Y-Cu-Al compound Y2CuAl3 [P6_3/mmc], (10-10) slab, 4.8 Å thick film; HSE06; vacuum work function 3.14 eV
TaNb2O6 [P42/mnm], (001) surface, 17.5 Å film; r2SCAN; density of states N(E) averaged over approximately EF ± 0.2 eV 0.336 states/eV per atom
Ta-Nb-V compound Ta2Nb5V5 [P2/m]; LDA; computed energy band gap 0.00 eV
Ca-Pd-Au compound Ca2PdAu [Fm-3m], (110) slab, 7.5 Å thick film; HISS+SOC; vacuum work function 3.07 eV
MgPd2Au5 [Pbam]; HISS; density of states N(E) averaged over approximately EF ± 0.4 eV 0.206 states/eV per atom
Co-Al compound Co2Al5 [P6_3/mmc], neutral Co vacancy (6-fold site), 28-site supercell; PBEsol; density of states N(E) averaged over approximately EF ± 0.4 eV 0.289 states/eV per atom
MoPt2Ge3 [Pmc21], (110) surface, 10.1 Å film; PBEsol; density of states N(E) averaged over approximately EF ± 0.2 eV 0.434 states/eV per atom
Au-Zn-Al compound Au8ZnAl2 [P-1]; PET-OMAD-S (machine-learned potential); compression modulus 140 GPa